[GGA-PBEsol] UPt₂Sn in P6₃/mmc, +1.6% biaxial strain in the (0001) plane: V/N = 21.3 Å^3/atom
[GGA-PBEsol] V₂Ta₅ in I4/mmm: electronic DOS in a window of about ±0.2 eV centered on the Fermi energy = 1.397 states/eV per atom